[DFT (PBE)] NaMgCo6Si4 (Imm2): magnetic moment per atom = 0.00 μB per atom
[revPBE] BaHfNi4Al6 (P6/mmm), -3% uniaxial strain along [1-100]: N(E) within ~0.4 eV of E_F = 0.558 states/eV per atom
[TPSS] B1 ZrN: N(E) within ~0.2 eV of E_F = 0.333 states/eV per atom
[DFT (PBEsol)] RhCuAl2 (P4/mmm): mass density = 7.011 g/cm³, mean nearest-neighbour (NN) spacing = 2.568 angstrom, a = 2.963 angstrom, cell length c = 5.945 angstrom, avg. NN distance at the Rh site (8 neighbors) = 2.571 angstrom